First-principles data

compound  space group  theory  result
Sc₃Hf₃FeTe₂  Amm2, no. 38  r2SCAN  number of electrons in occupied 3d states per Sc atom 2.0; DOS-weighted average of E − EF over occupied Sc 3d states -1.69 eV; number of electrons in occupied 5d states per Hf atom 3.2; DOS-weighted average of E − EF over occupied Hf 5d states -1.80 eV; number of electrons in occupied 3d states per Fe atom 6.8; DOS-weighted average of E − EF over occupied Fe 3d states -2.19 eV
TmP₅O₁₄  C2/c, no. 15  r2SCAN  number of electrons in occupied 5d states per Tm atom 1.1; VBM-referenced center of mass of the occupied Tm 5d partial DOS -3.77 eV; number of electrons in occupied 3p states per P atom 1.1; VBM-referenced center of mass of the occupied P 3p partial DOS -5.94 eV; number of electrons in occupied 2p states per O atom 4.9; VBM-referenced center of mass of the occupied O 2p partial DOS -3.09 eV